Simulation summary

amorphous Ta2O5 with 4.7×10¹⁴ OH/cm², reaction C4H10O3P* + H2 → BuPO3H2 + H* at a full inhibitor layer of butylphosphonic acid (bound by BuPO3H2 + OH* → PC4H10O3* + H2O; 4.7 per nm²), 1.27 nm² cell / r2SCAN+rVV10 (remark: one patch of a glass that a learned potential made; the reference surface relaxed to a lower form; the slab has a lower form) / length of the new H-Ta bond in the product: 1.78 Å